Calculated properties

tetragonal MnO2 (manganese dioxide) (P4_2nm) (+1% uniaxial strain along [110], other dimensions held) was studied in PBE0, where its calculated electronic band gap equals 2.96 eV. In the lab, unstrained MnO2 (pyrolusite, P42/mnm) shows a band gap of 0.25 eV. Within r2SCAN+D3(BJ), monoclinic SnSiO4 (P2_1) (remark: doubtful: it includes the strain energy of another functional's geometry) is found to have a ΔH_f of -2.25 eV per atom. tetragonal SiO2 (silica) (I4_1/amd) (+1.5% biaxial strain in the (100) plane) was studied in non-SCC DFTB (tight binding), where its strain energy E_s equals 6.444 meV atom⁻¹ and its half-trace of the in-plane stress tensor (compression negative) equals 8.193 GPa. hexagonal W3AlC2 (P6_3/mmc) was studied in PET-OMat-S (machine-learned potential), where its minimum optical phonon frequency ω_min at the Γ point (imaginary modes negative) equals 36.39 1/cm. rhombohedral InGaO3 (R32) (-1.5% biaxial strain in the (10-10) plane) was studied in LDA, where its calculated minimum vertical band gap equals 1.847 eV. When unstrained InGaO3 (β-Ga2O3 type, C2/m) is measured, the band gap is 3.3 eV (approximate). CoNi2Si6 (P-3m1) (+2.4% uniaxial strain along [0001]) was studied in GGA-PBEsol, where its average lateral strain equals -0.562 %. trigonal tellurium (+3% shear strain between [1-100] and [0001]) was studied in PET-OMAD-S+D3(BJ) (machine-learned potential) (remark: doubtful: it relaxed to a cell whose proportions differ from the given one's by over 8%), where its minimum optical phonon frequency ω_min at the Γ point (imaginary modes negative) equals 47.28 1/cm. Within MACE-MPA-0 (machine-learned potential), monoclinic TaIrO4 (P2_1/c) is found to have a ΔH_f of -1.85 eV per atom. Within GFN1-xTB (tight binding), rhombohedral In5NP4 (R3m) (remark: without LO-TO splitting) is found to have a highest-frequency Γ mode without LO–TO splitting of 417 1/cm. tetragonal LiNbO3 (lithium niobate) (P4mm) was studied in GGA-PBEsol, where its calculated minimum vertical band gap equals 2.604 eV. As measured, LiNbO3 (R3c) has a smallest direct gap of 3.8 eV (single crystal, optical absorption). Within GGA-PBE, triclinic InGaAl2N4 (P1) is found to have a V/N of 12.1 Å^3/atom. Within SCAN, a sheet of Sn3GeSSe7 (+2% biaxial strain in its plane) (remark: doubtful) is found to have an IP of 6.37 eV. W2MoReSe8 (P3m1) (at 8 GPa) was studied in GGA-PBE, where its net magnetization equals 0.00 μB/atom. Within BLYP+U, MnBiS2Cl (C2/m) (+3% biaxial strain in the (001) plane) is found to have a conduction-band effective mass of 0.42 mₑ. Within GGA-PBEsol, a sheet of In2SeS (+2.4% biaxial strain in its plane) (remark: without LO-TO splitting) is found to have a highest-frequency Γ mode without LO–TO splitting of 259 1/cm. Within PET-MAD-S 1.6+D3(BJ) (machine-learned potential), Al4Se3S (P-6m2) is found to have a V/N of 24.1 Å^3/atom.